Simulation summary

| Crystal | Symmetry | Case | Theory | Remark | Work function [eV] | observed |
|---|---|---|---|---|---|---|
| MoTiTe$_4$ | C2/m | two-dimensional structure, number of layers: 1 | LDA | - | 5.31 | - |
| SnCuO$_2$ | - | two-dimensional structure | PBE | doubtful | 5.20 | - |
| Sn$_3$H | - | two-dimensional structure, outermost H replaced by Cl | HSE06 | doubtful: the step to a band edge, which was taken from another method's bands, may not hold here | 6.61 | - |
| ScGe$_2$SbS$_5$ | P3m1 | two-dimensional structure, 2 monolayers | rVV10 | doubtful | 6.68 | - |
| TiHfSi$_4$ | F222 | (1 1 0) surface, d$_{slab}$ = 8.5 Å | PBE | - | 4.11 | - |
| Li | - | (110) slab, approximately 11 Å thick, with Mg on the outermost Li sites | r2SCAN | - | 3.60 | - |
| 1T-PtSe$_2$ | - | two-dimensional structure, 4 monolayers | r2SCAN | doubtful | 4.88 | - |
| MnP-type CoP | - | (0 0 1) surface, d$_{slab}$ = 5.5 Å | revPBE | - | 5.09 | - |
| NbHfC$_2$ | Pmmn | (0 1 0) surface, d$_{slab}$ = 4.6 Å | PBE | - | 3.26 | - |
| Pd$_4$S | P$\bar{4}$2$_1$c | (1 0 0) surface, d$_{slab}$ = 10.4 Å | PBE | - | 4.78 | - |
| SnSb$_2$Te$_4$ | - | Bi$_\text{Sn}$ in a sheet, biaxially strained in plane by +1%, doped at 1 in 4 | rVV10 | - | 4.21 | - |
| Ta$_2$CN | P3m1 | (11$\bar{2}$0) surface, d$_{slab}$ = 6.5 Å | PBEsol | - | 4.03 | - |
| HfMoCN | P3m1 | (11-20) surface, 8.9 Å film | r2SCAN | - | 4.06 | - |
| CdRh$_2$La$_2$ | P4/mbm | (1 0 0) surface, d$_{slab}$ = 11.4 Å | PBEsol | - | 2.66 | - |
| MnLaSi$_2$ | Cmcm | (0 0 1) surface, d$_{slab}$ = 8.1 Å | PBE | - | 3.59 | - |
| MoIrO$_5$ | Amm2 | (0 1 0) surface, d$_{slab}$ = 3.9 Å | r2SCAN | - | 5.78 | - |
| W$_2$C | Pbcn | (0 0 1) surface, d$_{slab}$ = 10.4 Å | AM05 | - | 3.40 | W2C (phase not stated): work function = 3.8 eV |
| TiTaAl2 | Pmmm | (110) surface, 4.6 Å film | r2SCAN | - | 4.67 | - |
| tetragonal MoSi$_2$ | - | (0 0 1) surface, d$_{slab}$ = 15.7 Å | LDA | - | 4.63 | MoSi2 (I4/mmm): work function = 4.73 eV |
| Sb$_4$Se$_3$Te$_3$ | C2/m | (0 1 0) surface, d$_{slab}$ = 6.2 Å | PBEsol+D3(BJ) | - | 4.79 | - |
| SnGeSe$_4$ | P2/m | two-dimensional structure, 2 monolayers | LDA | doubtful | 6.00 | - |
| TiZrGe$_2$Si$_2$ | C2 | (1 0 0) surface, d$_{slab}$ = 10.9 Å | PBEsol | - | 4.08 | - |
| Na2Zn | I4/mcm | (101) surface, 11.2 Å film | PBE | - | 2.73 | - |
| NiTiSi$_2$ | Pmn2$_1$ | (1 0 0) surface, d$_{slab}$ = 7.6 Å | PBE | - | 4.26 | - |